According to r²SCAN + Kubo-Greenwood on PBEsol geometries, randomly placed Ti atoms on W sites in W (Im-3m) (3.0 per 100 lattice sites, atoms at rest, averaged over directions) (remark: the extrapolation to zero broadening is over 20% unsure; spin-orbit coupling, which is left out, would probably raise it) has a residual resistivity of 3.2 μΩ cm and a residual resistivity per defect concentration of 1.1 μΩ cm per % of sites.